Computed values

When polar orthorhombic (Pca21) HfO2 with Al on 6.25% of the cation sites, compensating vacancies on 1.56% of the O sites and uncompensated vacancies on 1.56% of the O sites (stress-free, one quasi-random Hf30Al2O62 cell) is calculated with HSE06 hybrid DFT (remark: not checked against measurements), the arithmetic mean of the Voigt and Reuss bulk moduli is 198 GPa and the shear modulus G (VRH) is 97 GPa.